First-principles data

HfZr3Se8 (P-3m1), sheet, 1 layer | PBE+D3(BJ) | mean NN distance: 2.681 angstrom | thickness excluding van der Waals radii: 3.178 angstrom | a-axis lattice constant: 7.515 angstrom
Heusler TiCo2Sn (Fm-3m) | DFT (PBE) (remark: doubtful: the average over energy may be far from the value at the Fermi level itself, and can even change the other way) | spin polarisation of the electronic states near the Fermi level: 21.85 %
Sc2NiAl3 (P-3m1) | PET-OMat-S (machine-learned potential) | K_0: 86 GPa
PtS2 (P-3m1), sheet, 1 layer | HSE06 hybrid DFT | electron affinity χ: 4.3 eV
ordered Si0.125Ge0.875 (P-43m) | DFT (PBEsol) | shear sound speed (polycrystalline): 3.187 km s⁻¹ | θ_D from elastic constants: 371.3 K
Li3N (P6/mmm), selenium substituting for nitrogen, doped at 1 in 8, biaxially strained by +1% in the (0001) plane | DFT-LDA (remark: doubtful: it includes the strain energy of another functional's geometry) | substitutional energy: 0.4 eV
(001)-oriented zeta-Fe2N-type W2C surface, film thickness 10.4 Å | PET-OMAD-S (machine-learned potential) | specific surface energy: 3.4 J m⁻²
Ag3As (P63/mmc), neutral As vacancy, 24-atom cell, Ag-rich | PET-OMAD-S (machine-learned potential) | energy of formation: 1.0 eV